titanium at a Σ5 (001) twist grain boundary in face-centered cubic iridium, substitutional solute on the Ir site, 2.71 atoms nm⁻² by r²SCAN → nearest-neighbor Ti-Ir distance (shortest) 2.62 Å, Ti solute Bader net charge 1.62 e, additional expansion perpendicular to the boundary plane vs. the clean boundary -0.01 Å